formula	space group	theory	remark	wavenumber of the highest-lying longitudinal polar phonon [cm⁻¹]
La2CrO2Se2	P-1	r2SCAN and HSE06	-	542
monoclinic zirconium molybdate	C2/c	r2SCAN	-	1024
β-potassium ditelluride	-	r2SCAN and r2SCAN+rVV10	-	149
NaGaSi₂O₆	C2/c	r2SCAN	-	1168
NiIrSbO₆	P4₂nm	r2SCAN+U and HSE06	-	782
Li₄SrP₂	R3̄m	r2SCAN	-	475
BaAu₂GeSe₂S₂	C2	r2SCAN and r2SCAN+rVV10	-	378
calcium monophosphide (CaP)	P6̄m2	r2SCAN	-	349
CaB₄O₆F₂	P1̄	r2SCAN	-	1529
Ca₂CrVO₆	P2₁/c	r2SCAN+U and HSE06	-	794
DyAl3(BO3)4	R32	r2SCAN	-	1468
ZrGe₂O₆	C2/c	r2SCAN	-	990
K2C2O4	Pbam	r2SCAN	-	1724
RbAuS	Cmcm	r2SCAN and r2SCAN+rVV10	-	345
Sb2F7	P21/m	r2SCAN and r2SCAN+rVV10	-	686
Sr₃Fe₂TeO₉	P3̄c1	r2SCAN+U and HSE06	has imaginary modes	767
CdP2O6	C2/c	r2SCAN	-	1360
Sc₃IrO₇	C222₁	r2SCAN and HSE06	-	849
Ba₂LaCu₂TaO₈	P4/mmm	r2SCAN and HSE06	-	701
RuAsP	Pmn2₁	r2SCAN	-	466
Ga₂Se₂S	Cc	r2SCAN	-	349
SnGeSe₂	Pmc2₁	r2SCAN and r2SCAN+rVV10	-	222
Lu₃Y₁₃O₂₄	C2	r2SCAN	-	622
GaV₃O₉	C2/c	r2SCAN	-	1054